1. BaCu2SiS4 (No. 23), free holes: HSE06+SOC Seebeck coefficient at 900 K (doping 1e+18 per cm³) 572 μV/K, Seebeck coefficient at 900 K (doping 1e+19 per cm³) 375 μV/K, Seebeck coefficient at 900 K (doping 1e+20 per cm³) 189 μV/K, Seebeck coefficient at 900 K (doping 1e+21 per cm³) 59 μV/K
2. ZnTiF6 (No. 225): r2SCAN (remark: has imaginary modes) electronic permittivity 2.37, refractive index 1.54, birefringence 0.000, reflectance below the gap 0.045, electronic polarisability 8.71 Å³ per formula unit, highest polar longitudinal frequency 722 cm-1
3. Pd3V2S8 (No. 164), at a temperature of 300 K: r2SCAN+rVV10 frequency below which heat is carried (50%) 30 cm-1, frequency below which heat is carried (90%) 103 cm-1
4. ZnTaNbO6 (P21212): r2SCAN mean phonon frequency (Zn) 165 cm-1, mean phonon frequency (Ta) 178 cm-1, mean phonon frequency (Nb) 256 cm-1, mean phonon frequency (O) 455 cm-1
5. Bi2S3 (No. 12): r2SCAN and r2SCAN+rVV10 electronic permittivity 12.0, ionic permittivity 47.3, refractive index 3.46, birefringence 0.317, reflectance below the gap 0.305, electronic polarisability 24.4 Å³ per formula unit [measured: Bi2S3 (orthorhombic, Pnma): electronic permittivity = 10.9]
6. KHoP4O12 (No. 15): r2SCAN electronic permittivity 2.60, refractive index 1.61, birefringence 0.008, reflectance below the gap 0.055, electronic polarisability 19.3 Å³ per formula unit, highest polar longitudinal frequency 1358 cm-1
7. double perovskite Ba2SmSbO6, n-type carriers: r2SCAN+SOC Seebeck coefficient at 900 K (doping 1e+18 per cm³) -618 μV/K, Seebeck coefficient at 900 K (doping 1e+19 per cm³) -423 μV/K, Seebeck coefficient at 900 K (doping 1e+20 per cm³) -248 μV/K, Seebeck coefficient at 900 K (doping 1e+21 per cm³) -116 μV/K
8. SrTeS2 (No. 15): r2SCAN+SOC (remark: The undoped crystal's own electrons and holes change the coefficient by 10 μV/K or more up to 10¹⁹ per cm³ at 900 K, and the second set's often at heavier doping and lower temperature too. Those values, of which some even have their sign reversed, hang on the gap, and on giving electrons and holes the same relaxation time. r2SCAN usually makes a gap too narrow. HSE06 gives these bands a gap of 1.45 eV) undoped conductivity over relaxation time (600 K) 0.0022 ×10¹⁸ per Ω m s, undoped conductivity over relaxation time (900 K) 0.074 ×10¹⁸ per Ω m s